DFT results

* bare Ru(0001) slab, (2,4-dimethylpentadienyl)(ethylcyclopentadienyl)ruthenium adsorbed on a full inhibitor layer of 3-hexyne (bound by hexyne → C6H9* + ½ H2; 3.2 per nm²), surface cell area 1.57 nm²: transition-state theory on r2SCAN+rVV10 (remark: not checked against measurements; with estimated vibrations) lg(k_des/s⁻¹), molecular desorption, T = 150 °C 11.7
* amorphous Si₃N₄, surface groups: 4.3 NH₂/nm² + 4.3 NH/nm², bis(2,4-dimethylpentadienyl)ruthenium adsorbed on a full inhibitor layer of acetylacetone (enol) (bound by Hacac + NH2* → C5H7O2* + NH3; 3.4 per nm²), surface cell area 1.16 nm²: transition-state theory on r2SCAN+rVV10 (remark: not checked against measurements; one patch of a glass that a learned potential made; the slab has a lower form; with estimated vibrations) lg(k_des/s⁻¹), molecular desorption, T = 150 °C 12.1
* methyl-terminated amorphous SiO₂ with residual OH (2.8 Si-CH₃ and 1.4 OH per nm²), a model of SiOCH, tricarbonyl(1,3-cyclohexadiene)ruthenium adsorbed on a full inhibitor layer of bis(dimethylamino)dimethylsilane (bound by SiMe2(NMe2)2 + H* → SiC4H12N* + C2H7N; 0.7 per nm²), surface cell area 1.45 nm²: transition-state theory on rev-vdW-DF2//r2SCAN+rVV10 (remark: not checked against measurements; one patch of a glass that a learned potential made; the slab may have a lower form; with estimated vibrations) lg(k_des/s⁻¹), molecular desorption, T = 150 °C 12.8
* bare Cu(111), inhibitor layer of 1,3-diisopropylimidazol-2-ylidene (bound by IiPr → IiPr*), 1.48 nm² cell, 0.7 molecules per nm²: transition-state theory on optB88-vdW//r2SCAN+rVV10 (remark: r2SCAN+rVV10 missed its lab check on layers' densities and losses) lg(k_des/s⁻¹), molecular desorption, T = 150 °C -6.6, lg(k_des/s⁻¹), molecular desorption, T = 250 °C -1.9, lg(k_des/s⁻¹), molecular desorption, T = 350 °C 1.3, lg(k_des/s⁻¹), molecular desorption, T = 450 °C 3.5
* AlN(0001), with NH2 on three in four of the top Al atoms and NH3 on the rest, tris(acetylacetonato)ruthenium adsorbed, 1.00 nm² cell: transition-state theory on rev-vdW-DF2//r2SCAN+rVV10 (remark: not checked against measurements; crowded by its periodic images; the polar slab has an unscreened field) lg(k_des/s⁻¹), molecular desorption, T = 150 °C 12.6
* a-InGaZnO₄ with a surface OH coverage of 6.9 per nm², tricarbonyl(trimethylenemethane)ruthenium adsorbed on a full inhibitor layer of butanethiol (bound by BuSH + OH* → C4H9S* + H2O; 5.2 per nm²), surface cell area 1.16 nm²: transition-state theory on r2SCAN+rVV10 (remark: not checked against measurements; one patch of a glass that a learned potential made; the slab has a lower form; with estimated vibrations) lg(k_des/s⁻¹), molecular desorption, T = 150 °C 12.4
* a-HfO₂ with a surface OH coverage of 6.7 per nm², MoCl5 adsorbed on a full inhibitor layer of butylphosphonic acid (bound by BuPO3H2 + OH* → PC4H10O3* + H2O; 3.3 per nm²), surface cell area 1.19 nm²: transition-state theory on r2SCAN+rVV10 (remark: not checked against measurements; one patch of a glass that a learned potential made; the adsorbed precursor has a lower state, perhaps behind a barrier; with estimated vibrations) lg(k_des/s⁻¹), molecular desorption, T = 250 °C 12.4
* a-Al₂O₃ with a surface OH coverage of 7.2 per nm², H2 adsorbed on a full inhibitor layer of pivalic acid (bound by tBuCOOH + OH* → C5H9O2* + H2O; 3.6 per nm²), surface cell area 1.11 nm²: transition-state theory on optB88-vdW//r2SCAN+rVV10 (remark: r2SCAN+rVV10 missed its lab check on layers' densities and losses; one patch of a glass that a learned potential made; the slab has a lower form) lg(k_des/s⁻¹), molecular desorption, T = 150 °C 12.2, lg(k_des/s⁻¹), molecular desorption, T = 250 °C 12.1, lg(k_des/s⁻¹), molecular desorption, T = 350 °C 12.1, lg(k_des/s⁻¹), molecular desorption, T = 450 °C 12.0
* bare Mo(110) slab, Mo(CO)6 adsorbed on a full inhibitor layer of bis(dimethylamino)dimethylsilane (bound by SiMe2(NMe2)2 → SiC6H17N2* + ½ H2; 2.0 per nm²), less one molecule per cell,, surface cell area 1.54 nm²: transition-state theory on r2SCAN+rVV10 (remark: not checked against measurements; with estimated vibrations) lg(k_des/s⁻¹), molecular desorption, T = 150 °C 11.8
* clean (100) surface of TiN, tricarbonyl(trimethylenemethane)ruthenium adsorbed on a full inhibitor layer of hexanethiol (bound by HexSH → C6H13S* + ½ H2; 5.6 per nm²), less one molecule per cell,, surface cell area 1.78 nm²: transition-state theory on r2SCAN+rVV10 (remark: not checked against measurements; its electronic state is in doubt; with estimated vibrations) lg(k_des/s⁻¹), molecular desorption, T = 150 °C 12.2
* bare W(110) slab, tetrakis(dimethylamido)hafnium adsorbed on a full inhibitor layer of butylphosphonic acid (bound by BuPO3H2 → PC4H10O3* + ½ H2; 5.4 per nm²), less one molecule per cell,, surface cell area 1.48 nm²: transition-state theory on optB88-vdW//r2SCAN+rVV10 (remark: not checked against measurements; the reference layer relaxed to a lower form; with estimated vibrations) lg(k_des/s⁻¹), molecular desorption, T = 150 °C 9.7, lg(k_des/s⁻¹), molecular desorption, T = 250 °C 11.5, lg(k_des/s⁻¹), molecular desorption, T = 350 °C 12.7
* H-passivated Si(110) with a single H bonded to every outermost Si atom, BCl3 adsorbed, surface cell area 1.25 nm²: transition-state theory on HSE06-D3(BJ)//r2SCAN+rVV10 (remark: not checked against measurements) lg(k_des/s⁻¹), molecular desorption, T = 150 °C 12.3, lg(k_des/s⁻¹), molecular desorption, T = 250 °C 12.9
* hydrogen-passivated Si₀.₅Ge₀.₅(100)-(2×1) surface with a single H on every dimer atom, Mo(CO)6 adsorbed, surface cell area 1.22 nm²: transition-state theory on optB88-vdW//r2SCAN+rVV10 (remark: not checked against measurements; one random arrangement of the alloy) lg(k_des/s⁻¹), molecular desorption, T = 150 °C 11.5, lg(k_des/s⁻¹), molecular desorption, T = 250 °C 12.5